Simulation summary

Crystal  Symmetry  Case  Method  Remark  Result
cubic CoTi  No. 221  point defect V_Ti^×, reconstructed, with one Co atom moved from its own site to a site of Ti, removed Ti referred to the pure element  r2SCAN+rVV10 on rescaled r2SCAN geometries  not checked against measurements; run without spin, though r2SCAN and PBEsol would make the crystal ferromagnetic; the whole cell distorts around the lone vacancy, so it may depend much on the cell's size  formation energy 1.18 eV
near-interface H_i at the Al0.25Ga0.75N(0001)/Al2O3 interface  -  5.0 Å into the Al0.25Ga0.75N from interface 2, the N face, (000-1), of Al0.25Ga0.75N against Al2O3, bonded to 1 N at charge +1, bonded to 2 Al + 1 Ga at charge -1  hybrid DFT (HSE06)  one site in one model  net spin moment (charge state 0) 1 μB; intrinsic atomic orbital (IAO) charge of the H atom (charge state 0) 0.04 e; largest Hirshfeld spin of one atom, on H (charge state 0) 0.34 μB
dissociation of adsorbed SiBr2Cl into adsorbed SiBr2 and Cl on Mo/Si-terminated tetragonal MoSi2(110)  -  -  optB88-vdW//rev-vdW-DF2  not checked against measurements  reaction energy (each species adsorbed separately) -0.31 eV
aqueous [Ge(C4H4O5)(OH)3]⁻ ion  -  trigonal bipyramidal, singlet, ligand bound by 1 alcohol O and 1 carboxyl O, protonated at carboxyl O; ligand, in any protonation state: L-malate  B3LYP-D4/C-PCM with no outer waters  -  O-H bond length of the most positive H 0.970 Å; zero-point energy 340.0 kJ/mol; coordination number of Ge 5
decomposition of AlH(N(CH3)2)* into Al(N(CH3)2)* and H* on the Al termination of Ni2Al3(10-11)  -  -  harmonic transition-state theory on r2SCAN+rVV10//rev-vdW-DF2  the same calculation in rev-vdW-DF2 missed its lab check on barriers; an earlier saddle may be higher  log10 of the forward rate constant in s⁻¹ (200 °C) 6.6; log10 of the forward rate constant in s⁻¹ (300 °C) 7.7; log10 of the forward rate constant in s⁻¹ (400 °C) 8.5; log10 of the backward rate constant in s⁻¹ (300 °C, per site at unit coverages) 8.4
hydroxylated monoclinic HfO2(-111), with 2.3 terminal OH and 2.3 bridging OH per nm²  -  O atom (bonded to C, and to 2 Hf of the surface) of intact adsorbed Cr(CO)6, coverage 0.76 per nm²  PBEsol ΔSCF on r2SCAN+rVV10 geometries  not checked against measurements; a bond of the surface opens; less sure, as electrons probably drifted into a level that the hole pulls down  core-level O 1s binding-energy shift (relative to O bonded to C in gaseous Cr(CO)6) -3.04 eV
water attack on cluster-modeled Al2O3 (Al(OH)F(H2O)-OAl(OH)2(H2O)) with Al-O bond rupture in aqueous solution  -  3 further explicit waters, in pure water, hydrolysis  PBE0-D3(BJ)/SMD//B3LYP-D4  this method missed its lab check; the change with temperature is unreliable; the metal has fewer neighbors than in many solids, so may react far more easily than its film; the metal may hold too few waters; ωB97M-V's barriers on metals are below measured ones; forms with a further bridge, which can be much lower, were left out  log10 of the Eyring rate per bond in s⁻¹ (80 °C, in pure water) 7.6
Ag(111) (clean surface)  -  ordered monolayer of the carboxylic acid C12H24O3 (R-COOH → RCOO* + ½ H2, R = 11-hydroxyundecyl), 5.56 molecules per nm², 2 per cell  rev-vdW-DF2  this kind of calculation missed its lab check; such tilts were far too large  mean tilt of the tails from the surface normal 26.5 degrees
quartz (SiO2)  No. 154  C_O–K_i pair, net spin 2 μB at charge +1 and 1 μB at charge 0, in a metastable form at charge 0  DD-r2SCAN  such values missed their lab check  emission width at 0 K (electron capture at charge +1) 0.58 eV; emission width at 0 K (hole capture at charge 0) 0.62 eV
hexagonal GaN  -  point defect Cr_Ga, charge -1, spin 2, about C3v symmetry, nucleus: N with 4 Ga at 1.93 to 1.96 Å, 4.95 Å from the atom with the most spin, mean of 6 alike  PBEsol on HSE06 geometries  -  isotropic ¹⁴N hyperfine coupling a 2.16 MHz; axial ¹⁴N hyperfine coupling b (A∥ = a + 2b) 0.08 MHz; quadrupole coupling eQVzz/h of ¹⁴N -0.25 MHz; net spin on the atom (in its Voronoi cell) 0.008 electrons
gas-phase reaction Hf(CH3O)(MeCp)2(CH3) + SiH(NH2)3 → HfH(MeCp)2(CH3) + Si(NH2)3(OCH3)  -  second reactant: a molecular model of a hydride on nitride; surface modeled: silicon nitride  ωB97M-V//ωB97X-D3(BJ)  -  Eckart tunneling factor at the highest transition state (100 °C) 1; Eckart tunneling factor at the highest transition state (200 °C) 1; Eckart tunneling factor at the highest transition state (300 °C) 1; Eckart tunneling factor at the highest transition state (400 °C) 1
beta-Si3N4  -  point defect Rh_Si, charge 0, spin 1/2, about Cs symmetry, nucleus: N with 2 Si at 1.73 Å and 1 Rh at 2.00 Å, 2.0 Å from the atom with the most spin  r2SCAN on HSE06 geometries  in a test radical the isotropic part was over 25% off the all-electron value  isotropic ¹⁴N hyperfine coupling a 2.83 MHz; axial ¹⁴N hyperfine coupling b (A∥ = a + 2b) 3.78 MHz
O(Hf)2 dangling-bond defect near the a-HfO2/ML-WS2 interface  -  1.5 Å into the amorphous HfO2 from interface 2, total charge 0, reaction: O-H → bare O + H on a nearby anion  r2SCAN+rVV10  one path at one site in one model; not checked against measurements  forward barrier 0.49 eV; reverse barrier 0.18 eV; reaction energy (final less initial state) 0.32 eV
Zr(CH3O)(MeCp)2(CH2) adsorbed on Si-terminated ZrSi2(021) (axes c < a < b)  -  -  optB88-vdW//rev-vdW-DF2  the same calculation in rev-vdW-DF2 missed its lab check  formation energy (against Zr(s), CH4(g), H2O(g) and H2(g)) 9.09 eV
atomic-F-covered Al/Cu-terminated η2-CuAl(001) surface (axes b < c < a)  -  1.23 nm² cell  RPBE//rev-vdW-DF2  not checked against measurements; the surface itself rearranges; may be far too high, as forms that rebuild the surface were set aside  mean formation energy per adsorbate (8.1 per nm², against F2(g)) -4.08 eV
surface reaction Hf(NH2)F2(ads) → Hf(HF)(NH)F(ads) on HfN(100) with Hf/N termination  -  -  rev-vdW-DF2  this method missed its lab check; no saddle, and the path may rise further  energy of the proposed path's top above the adsorbed reactant 2.72 eV
O2* on O-precovered Ir(211), 9.1 O nm⁻²  -  1.09 nm² cell  rev-vdW-DF2  this method missed its lab check on clean surfaces; the layer rearranges into a higher form than its reference, and a lower one may exist; the layer has a lower arrangement that the search missed; the search may have missed a lower arrangement of the layer  adsorption energy (negative if bound) -1.08 eV
reaction ScBr3* + SiH3* → ScBr2* + SiH3Br* on Sc/Si-terminated ScSi(010) (axes c < a < b)  -  -  RPBE//rev-vdW-DF2  this method puts whole depositions too far uphill  reaction energy (each species adsorbed separately) 1.76 eV
zinc-blende InP  F-43m  Y migration by the vacancy mechanism, path: the lowest for long-range travel, on In's site, paired with a vacancy of In, charge -3  DFT (r2SCAN)  a rival form or path lies close; this method missed its lab check  lowest principal value of the saddle's elastic dipole less the ground state's orientation average (positive if it expands the crystal) -6.0 eV; middle principal value of the saddle's elastic dipole less the ground state's orientation average (positive if it expands the crystal) 0.9 eV; highest principal value of the saddle's elastic dipole less the ground state's orientation average (positive if it expands the crystal) 3.4 eV
Cl interstitial near the amorphous HfO2/amorphous In3GaZn2O8 interface  -  0.3 Å into the amorphous In3GaZn2O8 from interface 2, bonded to 1 O + 1 Zn at charge +1, bonded to 2 Hf + 1 Zn at charge -1  hybrid DFT (HSE06)  one site in one model; a metastable level; the glass itself may hold the carrier; includes a wider rearrangement of the stack; the defect moves or rebonds away from this site; not converged with the cell's size; this method missed its lab check  transition level above valence band of amorphous In3GaZn2O8 (0/-1) 0.85 eV; transition level below conduction band of amorphous In3GaZn2O8 (0/-1) 1.42 eV; transition level above valence band of amorphous HfO2 (0/-1) 0.82 eV; transition level below conduction band of amorphous HfO2 (0/-1) 4.73 eV
a-InGaZnO4 (6.9 OH/nm²)  -  band of the rock of CH3 bonded to C (mixed with the twist of CH2 bonded to C and Zn; the higher in wavenumber of 2 such; one mode per cell) at the reacting site before the step O-H* + O-ZnEt* → (O)2Zn* + C2H6 (earlier: ZnEt2 binds at O-H and loses Et as C2H6), 1.2 nm² cell  r2SCAN+rVV10  one small patch, and a learned potential made the glass  share of the named motion in the band 44 %
tetragonal CuAl2  No. 140  randomly distributed substitutional Ir on Cu sites, 2.9 per 100 lattice sites, or 9% of the Cu sites  DFT (PBEsol)  -  typical distance from Ir to the nearest Ir 4.73 Å; typical distance from Ir to the nearest Cu 2.51 Å; typical distance from Ir to the nearest Al 2.54 Å; typical distance from Cu to the nearest Cu 2.41 Å; typical distance from Cu to the nearest Al 2.54 Å; typical distance from Al to the nearest Al 2.71 Å
diamond-cubic Ge  -  Bi_Ge–C_Ge pair, at the measured lattice, charge 0, spin 1/2, about C3v symmetry, nucleus: Ge with 4 Ge at 2.45 Å, 8.37 Å from the atom with the most spin, mean of 3 alike  DD-PBE0 on HSE06 geometries  the isotropic part lacks core polarization  isotropic ⁷³Ge hyperfine coupling a -12.0 MHz; axial ⁷³Ge hyperfine coupling b (A∥ = a + 2b) -0.55 MHz
amorphous indium gallium oxide with an atomic In:Ga ratio of 1:1  -  O atom (bonded to 2 In and 1 Ga; 3.65 Å from the defect) at interstitial H (charge +1; as a hydroxyl; nearest metals Ga at 2.3 Å, Ga at 2.4 Å, Ga at 2.7 Å, Ga at 2.8 Å and In at 2.9 Å)  DFT (r2SCAN)  not checked against measurements; a learned potential made the glass; without the cell's charged background, about 0.2 eV higher per unit of positive charge; with the core hole its sign may differ  initial-state O 1s binding-energy shift (relative to its element's mean in the defect-free film) -0.07 eV; initial-state O 1s binding-energy shift (relative to the same atom without the defect) 0.21 eV
α-Al2O3  -  La_Al–Y_Al pair, charge +2, spin 1, about C1 symmetry, nucleus: Al with 5 O at 1.78 to 2.01 Å, 2.28 Å from the atom with the most spin  PBEsol on HSE06 geometries  the isotropic part lacks core polarization  isotropic ²⁷Al hyperfine coupling a -5.38 MHz; axial ²⁷Al hyperfine coupling b (A∥ = a + 2b) -0.27 MHz
amorphous Al2O3 on amorphous InGaZn4O7  -  Zn atom (bonded to 4 O at 1.92 to 2.02 Å; 4.3 Å from the defect's centre; 5.1 Å into the amorphous InGaZn4O7 from the interface) at N on O's site with added H (charge +3; spin moment 1 μB; 5.8 Å into the amorphous InGaZn4O7 from the interface) in a stack  PBEsol ΔSCF on HSE06 geometries  atoms' shifts narrowly missed their lab check; one small model of the interface; includes a wider rearrangement of the stack; atoms move off their sites  initial-state part of the Zn 2p shift (relative to the same atom without the defect) 0.94 eV; final-state (screening) part of the Zn 2p shift (relative to the same atom without the defect) -0.16 eV
isolated W atom adsorbed on Rh(111) covered by two pseudomorphic Cu overlayers  -  -  transition-state theory on r2SCAN+rVV10  not checked against measurements; the adatom is metastable, as it's lower once it enters or rearranges the surface; it's partly embedded in the top layer; the program warned about an electronic state; functionals disagree on its spin; the slab's magnetism may be an artefact; the added element's arrangement is assumed; the prefactor is assumed, and may be tenfold off  rate per path of exchange with a surface atom (25 °C) 4.5e+08 s⁻¹; rate per path of exchange with a surface atom (100 °C) 3.8e+09 s⁻¹; rate per path of exchange with a surface atom (250 °C) 4.8e+10 s⁻¹; rate per path of exchange with a surface atom (400 °C) 2.1e+11 s⁻¹
ZnO(0001) (wurtzite, hydroxylated, 5.6 bridging OH/nm²)  -  surface O atom (bonded to 2 Zn, and to Sn of the adsorbate; 0.2 Å above the adsorbate-free surface's top heavy atom) beside the adsorbed product of the step O-H* + Sn(OMe)4 → O-Sn(OMe)3* + MeOH, coverage 0.92 per nm²  r2SCAN+rVV10  the slab has an unscreened polarization field; the product may have lower forms  shortest bond length O-Zn 1.99 Å; longest bond length O-Zn 2.19 Å; bond length O-Sn (to the adsorbate) 1.95 Å
amorphous Hf0.5Zr0.5O2 on amorphous SiO2  -  O atom (bonded to 1 Si at 1.65 Å and 2 Hf at 2.09 to 2.58 Å; 3.5 Å from the defect's centre; 0.9 Å into the amorphous SiO2 from the interface) at interstitial H (charge +1; 2.0 Å into the amorphous SiO2 from the interface) in a stack  r2SCAN ΔSCF on HSE06 geometries  atoms' shifts narrowly missed their lab check; one small model of the interface; not converged with the cell's size  core-level O 1s binding-energy shift (relative to the same atom without the defect) 0.34 eV
cubic Y2O3  No. 206  helium diffusing interstitially, path: the lowest for long-range travel, charge 0  hybrid DFT (HSE06)  not checked against measurements  lowest principal value of the saddle's elastic dipole less the ground state's orientation average (positive if it expands the crystal) -0.2 eV; middle principal value of the saddle's elastic dipole less the ground state's orientation average (positive if it expands the crystal) 2.0 eV; highest principal value of the saddle's elastic dipole less the ground state's orientation average (positive if it expands the crystal) 4.0 eV
amorphous gallium zinc oxide with an atomic Ga:Zn ratio of 1:5  -  Zn atom (bonded to 4 O; 3.64 Å from the defect) at interstitial H (charge -1; as a hydroxyl; nearest metals Zn at 2.4 Å, Zn at 2.5 Å, Zn at 2.5 Å, Zn at 2.8 Å and Zn at 3.1 Å)  DFT (r2SCAN)  such values missed their lab check; a learned potential made the glass; it may ionize in a larger cell; metals trap two of the electrons, and in HSE06 such forms are almost never as stable as charge +1; the sign means little, as η is near 1  quadrupole coupling C_Q of ⁶⁷Zn 18.8 MHz; field-gradient asymmetry η 0.93
the aqueous cleavage of the Si-Si bond of SiH(SiH3)2-SiH3 (a cluster model of silicon) by water  -  4 further explicit waters, in pure water, an alternative to the lowest path found, associative path  ωB97M-V/C-PCM//B3LYP-D4  this method missed its lab check  Gibbs energy barrier at 25 °C (largest rise from the reactants or any minimum reached first) 162.9 kJ/mol